First-principles data

According to one-shot HSE06 on r²SCAN+rVV10 orbitals and geometries, a Pca2_1 HfO2 (100) slab in vacuum (6 cation layers) (P ∥ c, bare 1×2 slab cell, 1 Nb-for-Hf and 1 N-for-O substitutions per 51 Å², dopants in the top cation layer) (remark: the same calculation in r2SCAN+rVV10 missed its lab check; the doped film is only metastable; the doped film is only metastable with the dopants in the middle) has an E_seg relative to the middle of the film (negative means favorable) of -0.855 eV per Nb.